Crystal  Space group  Case  Method  Remark  Result
non-crystalline In–Ga–Zn oxide with [In]:[Ga]:[Zn] = 4:2:3  -  O atom (bonded to 1 In and 3 Zn; 3.74 Å from the defect) at an O vacancy with one H 3.7 Å away (charge -1; as H on metal; the missing O was bonded to 1 In, 1 Ga and 2 Zn; the metals nearest to the vacant site are Zn at 1.6 Å, In at 2.0 Å, In at 2.2 Å, Zn at 2.3 Å and Ga at 3.0 Å)  HSE06 on r2SCAN geometries  such values missed their lab check; a learned potential made the glass; it may ionize in a larger cell; metals trap two of the electrons, and in HSE06 such forms are almost never as stable as charge +1  ¹⁷O quadrupole coupling constant (C_Q) -3.48 MHz
borosilicate glass B-O scission by H2F3⁻ (aqueous, cluster model BF2-OSi(OH)3)  -  microsolvated by 3 extra waters, 1 mol/L etchant, associative route  r2SCAN-D4/SMD//B3LYP-D4  this method missed its lab check; the change with temperature is unreliable  log10 of the Eyring rate constant per bond (s⁻¹) at 80 °C and 1 M etchant -1.0
a-HfO2 between two TiN(001) contacts  -  Ti atom (bonded to 1 H at 1.76 Å and 5 N at 2.03 to 2.15 Å; bonded to the added H; in the electrode's outer plane) at interstitial H (1.6 Å into the amorphous HfO2 from the electrode's outer plane) in a stack  LAK ΔSCF on r2SCAN geometries  atoms' shifts narrowly missed their lab check; one small model of the interface; the stack has a lower, rebuilt form; includes a wider rearrangement of the stack; atoms move off their sites  Ti 2p3/2 CEBE (zero at EF, scale calibrated to one measured line) 454.78 eV; Ti 2p binding energy shift with respect to the average peak position within the electrode without the defect -0.28 eV
elementary step SiH2Cl2* → SiHCl2* + H* on the Co/Si-terminated CoSi(100) surface precovered by 0.6 iPr-dad nm⁻²  -  1.56 nm² cell, iPr-dad: 1,4-diisopropyl-1,4-diazabutadiene  optB88-vdW//rev-vdW-DF2  the same calculation in rev-vdW-DF2 missed its lab check on clean surfaces' barriers; the clean surface's value is doubtful; the clean surface's cell may differ in width  change in transition-state energy from the clean surface, with both energies relative to the gas -0.30 eV
hafnon (hafnium orthosilicate)  -  Y(Hf)–B(Si) pair, charge -1, spin 1/2, about Cs symmetry, nucleus: B with 4 O at 1.46 to 1.49 Å, part of the defect, 1.48 Å from the atom with the most spin  HSE06  in a test radical the isotropic part was over 25% off the all-electron value  principal ¹¹B hyperfine coupling constant of smallest magnitude -16.7 MHz; ¹¹B principal hyperfine component A2 (intermediate in magnitude) -19.2 MHz; ¹¹B hyperfine tensor eigenvalue of largest magnitude -26.8 MHz; core-polarization contribution to the ¹¹B isotropic hyperfine coupling constant 1.27 MHz
Pt(111) (clean surface)  -  surface Pt atom (bonded to 9 Pt, and to C of the adsorbate; 0.2 Å above the adsorbate-free surface's top heavy atom) beside the adsorbed product of the step AlMe2(OiPr) → AlMe(OiPr)* + Me*, surface concentration Γ = 0.94 nm⁻²  r2SCAN+rVV10  the program warned about the relaxation's electronic state; the product may have lower forms  smallest bond length d(Pt–Pt) 2.75 Å; longest Pt–Pt bond length 2.92 Å; Pt–C bond length to the adsorbate 2.06 Å
Rh(CH2CHCH2)3* → Rh(CH2CHCH2)2(CH2CHCH)* + H* on Rh(111) precovered with 7.6 CO/nm²  -  1.57 nm² surface supercell  RPBE//rev-vdW-DF2  an adsorbed state may be short-lived; the reactant is unbound in this method, so this means little  intrinsic activation energy of the surface step, from the adsorbed reactant 0.81 eV
tetragonal (P42/nmc) HfO2 with Ba on 6.25% of the cation sites and Nb on 12.5% of the cation sites  -  stress-free, one quasi-random Hf26Nb4Ba2O64 cell  r2SCAN+rVV10  this method missed its lab check; the tetragonal cell is distorted, and is tetragonal only on average  energy relative to the polar o-phase (Pca2_1) 16.0 meV per formula unit
clean (110)-oriented GaAs surface  -  Si atom (in Cl3Si; bonded to 3 Cl, and to Ga of the surface) of the adsorbed product of the step Si2Cl6 → SiCl3* + SiCl3* (SiCl3 = trichlorosilyl), surface concentration Γ = 0.74 nm⁻²  PBEsol ΔSCF on r2SCAN+rVV10 geometries  its lab check passed, but had no case like this; the product may have lower forms  Si 2p3/2 core-level binding energy (CLBE, from the surface's pre-adsorption vacuum level, aligned to one measured peak) 106.81 eV
elementary step CH3CHCH* + * → CH3CCH* + H* on Mo5Si3(110) with Si termination  -  -  RPBE//rev-vdW-DF2  not checked against measurements  ΔrE for separately adsorbed species -0.33 eV
amorphous Ga-Zn mixed oxide with a molar Ga-to-Zn ratio of 2:1  -  H atom (neighbours Ga at 1.55 Å (which has 3 O); nearest O at 2.37 and 2.57 Å) at interstitial H (charge -1; as H on metal; nearest metals Ga at 1.5 Å, Ga at 2.5 Å, Ga at 2.8 Å, Ga at 3.0 Å and Ga at 3.1 Å)  HSE06 on r2SCAN geometries  such values missed their lab check, which had only other elements; a learned potential made the glass; usually not the lowest form at this charge  C_Q(²H) 0.081 MHz; quadrupolar asymmetry 0.05
reaction Hf(N(CH3)2)(NH2)(Cp)* → Hf(NH2)(Cp)* + N(CH3)2* on Hf/N-terminated HfN(100)  -  -  rev-vdW-DF2  -  breaking Hf-N bond distance at the TS 3.42 Å; ν_imag of the transition state (magnitude, slab frozen) 160 1/cm; net atomic Bader charges summed over the adsorbate in the transition state -0.71 e; ZPE correction to the forward barrier -0.07 eV
Al(C2H5)3 adsorbate on Al-terminated Al3Ta(110) bearing 17.9 Ta atoms nm⁻²  -  1.4 nm² surface supercell  rev-vdW-DF2  an adsorbed state may be short-lived; it may split as it lands  net adsorbate charge (Bader partitioning of the electron density) -0.68 e; ΔWF on adsorption -0.88 eV; highest harmonic wavenumber of the adsorbate 2964 1/cm
otherwise H-passivated Si(110) surface  -  reaction C2H2(g) → C2H2* (addition to dangling bonds; one C atom bonds to each site) at two top atoms that face each other across a trough (bare Si and bare Si), surface cell area 1.25 nm²  RPBE//r2SCAN+rVV10  r2SCAN+rVV10 missed its lab check on barriers  TS energy vs. separated reactants 0.21 eV; Ea,rev 2.49 eV
isolated Pt adatom on a 1T-PtSe2 monolayer  -  -  PBEsol  the same calculation in r2SCAN+rVV10 missed its lab check on metal adatoms  Eb of the adatom relative to the free atom (negative = bound) -3.668 eV
diffusion of the pair of substitutional Mg and a vacancy on Al sites along the coincidence interface of Al3Sc(111) with O-terminated α-quartz SiO2(0001)  -  matched at 3:4 surface cells, rotated by 30°, SiO2 strained by 1.7% and 1.7%  RPBE  the same calculation in r2SCAN missed its lab check; an idealized interface; a lower structure may exist  Em along [10-1] 2.63 eV; Em along [-12-1] 2.63 eV; lowest-direction migration energy relative to bulk 1.69 eV; migration barrier in the easiest direction minus the bulk's, plus the segregation energy -1.18 eV
amorphous In-Zn mixed oxide with a molar In-to-Zn ratio of 1:5  -  In atom (bonded to 4 O; 3.93 Å from the defect) at an O vacancy (charge 0; the missing O was bonded to 2 In and 2 Zn; nearest metals In at 1.2 Å, Zn at 2.0 Å, In at 2.5 Å, Zn at 2.7 Å and Zn at 3.6 Å)  LAK on r2SCAN geometries  such values missed their lab check, which had only other elements; a learned potential made the glass  ¹¹⁵In quadrupolar coupling constant C_Q -173 MHz
α-AlF3(01-12) at its fivefold site  -  reaction Al* + 3 F* + 2 Hdmae(g) → Al vacancy + AlF(dmae)2(g) + 2 HF(g) (dmae = 2-dimethylaminoethoxide) at a top Al atom (originally bonded to 5 F), 1.92 nm² cell  HSE06-D3(BJ)//r2SCAN+rVV10  r2SCAN+rVV10 missed its lab check on which materials etch  overall reaction energy, normalised to the number of atoms removed 4.24 eV
bare θ-TaN(0001), ending in Ta  -  ordered monolayer of the phosphonic acid C4H11O3P (R-PO(OH)2 → RPO3H* + ½ H2, R = butyl), 3.36 molecules per nm², 1 per cell  rev-vdW-DF2  not checked against measurements  work function Φ of the uncoated substrate 5.27 eV
baddeleyite (zirconium dioxide)  -  Mg(Zr)–Cl(O) pair, lowest-energy configuration for each charge state  HSE06  the supercell may bias an open shell's anisotropy; unreliable, as a carrier is only weakly bound; not checked against measurements  ΔEf (q = -2, EF = E_VBM) at a hydrostatic volume change ΔV/V0 = -1.5% 174 meV; ΔEf (q = -2, EF = E_VBM) at a hydrostatic volume change ΔV/V0 = +1.5% -170 meV; formation energy at +2% (001) biaxial strain relative to the unstrained crystal, charge state -2, Fermi level at the valence band maximum -403 meV; ΔEf (q = -2, EF = E_VBM) at -1% strain under uniaxial stress along [100] 116 meV; ΔEf (q = -2, EF = E_VBM) at +1% strain under uniaxial stress along [100] -119 meV
rhombohedral BTO  No. 160  Fe(i)  HSE06  this charge state isn't settled  shortest Fe–O bond length, q = +4 1.78 Å; shortest Fe–O bond length, q = +3 1.81 Å; shortest Fe–O bond length, q = +2 1.89 Å; shortest Fe–O bond length, q = +1 1.92 Å; shortest Fe–O bond length, q = -2 1.96 Å
Hf at the coincidence interface of Mo(001) with TiN(001)  -  one solute atom per 0.79 nm², matched at 8:9 surface cells, rotated by 45°, TiN strained by -0.7% and -0.7%  PBEsol  the same calculation in r2SCAN missed its lab check; an idealized interface, with no sites tried inside the TiN  Rice-Wang ΔW_sep per solute, solute retained on the cleaved Mo surface (< 0 embrittling) 0.27 eV
gaseous Co(CO)(NO)(thf)  -  name: carbonyl(nitrosyl)(tetrahydrofuran)cobalt  B2GP-PLYP-D3(BJ)//ωB97X-D3(BJ)  not checked against measurements; an electronic state is unsure; not a one-electron transition, so may not be a spectrum's first strong band  anion VDE (anion is a weakly bound complex of fragments) 2.13 eV
Ni/Os(0001) (single adatom, B step, triangular microfacet)  -  -  transition-state theory on PBEsol with r2SCAN+rVV10's prefactor  the same calculation in r2SCAN+rVV10 missed its lab check on barriers  hop frequency per pathway on the terrace at 25 °C 3.3e+06 s⁻¹; hop frequency per pathway on the terrace at 100 °C 5.4e+07 s⁻¹; hop frequency per pathway on the terrace at 250 °C 1.3e+09 s⁻¹; hop frequency per pathway on the terrace at 400 °C 7.6e+09 s⁻¹
Ir(111) (clean)  -  band of the skeletal bend at CH bonded to two C and Ir (mixed with the bend of IrH bonded to 9 Ir; the 3rd highest in wavenumber of 3 such; 2 modes per cell) at the reacting site before the step C5H5* + H* → CpH (earlier: CpH dissociates at a bond to H), 1.0 nm² supercell  r2SCAN+rVV10  such values missed their lab check in r2SCAN+rVV10  harmonic freq. (intensity-weighted avg.) 415 1/cm; harmonic wavenumber after deuteration (H → D) 400 1/cm
cubic yttria  -  Zn diffusing interstitially, path: the lowest for long-range travel, charge +2  HSE06  not checked against measurements  Em 0.85 eV; pressure derivative of the migration barrier, dE_m/dP -3.2 Å^3; strain derivative of the migration barrier for biaxial strain in the (001) plane (tensile positive), minimum over orientations -9 meV/%; strain derivative of the migration barrier for biaxial strain in the (001) plane (tensile positive), maximum over orientations 61 meV/%; minimum strain derivative of the migration barrier over orientations, uniaxial stress along [110] (tensile strain positive) -38 meV/%; max. dE_m/dε over orientations (uniaxial stress ∥ [110], tensile ε > 0) 78 meV/%
reaction [Co(C3H4N2)2(H2O)4]²⁺ + C3H4N2 ⇌ [Co(C3H4N2)3(H2O)3]²⁺ + H2O in aqueous solution  -  ligand, in any protonation state: imidazole  ωB97M-V/C-PCM//B3LYP-D4 with no outer waters  the same calculation in ωB97M-V/SMD missed its lab check  base-10 logarithm of the binding constant K at 25 °C 3.1
monoclinic HfO2  P21/c  F on O's site next to Ti on Hf's site, charge -1, spin 1, on the O site with 3 Hf at a mean 2.08 Å, about C1 symmetry, nucleus: Hf with 7 O at 2.06 to 2.25 Å, 4.0 Å from the atom with the most spin  HSE06  -  atomic spin population (Voronoi partitioning) 0.004 electrons; d contribution to the site's PAW-sphere spin magnetisation 0.004 electrons
Hf2=O• dangling bond near the a-HfO2/1L MoS2 interface  -  1.2 Å into the amorphous HfO2 from interface 1, total charge 0, reaction: O-H → bare O + H on a nearby anion  HISS  one path at one site in one model; the products have a lower arrangement; not checked against measurements  Ea,rev 0.32 eV; energy of the final state relative to the initial state 0.65 eV
hydrogen at an interstitial site near the junction of monoclinic-phase ZrO2(001) and amorphous SiO2  -  0.4 Å from interface 1 in a-SiO2, bonded to 1 O for q = +1 and to 2 Zr for q = -1  HSE06  one site in one model; a metastable level; the H stays a proton, with its electrons on the stack's own atoms; its depth differs with its charge; this method missed its lab check; includes rebonding  unrelaxed (vertical) level for charge -1→0, measured up from the VBM of monoclinic ZrO2 0.68 eV; structural relaxation energy after vertical charging, q = -1 to q = 0 2.80 eV; 1D configuration coordinate offset ΔQ, charge states 0/-1 5.0 amu^½ Å
nitrogen vacancy with added hydrogen near the interface between Si3N4 and (001) silicon  -  a-Si3N4 side of interface 1, d = 0.3 Å  r2SCAN  one site in one model; the passivant doesn't stay bonded at the defect; the defect moves or rebonds away from this site; includes a wider rearrangement of the stack; its depth differs with its charge; the same calculation in HSE06 missed its lab check  trap energy ET − EV for the +2/0 transition, referenced to the Si valence band 0.55 eV
initial complex formed between Ti(NH2)3F and NH3 in the gas phase before protolytic cleavage to Ti(NH2)4 and HF  -  multiplicity = 1  r2SCAN-D4//ωB97X-D3(BJ)  not checked against measurements  ΔH_298 with respect to the isolated reactants -36.2 kJ mol⁻¹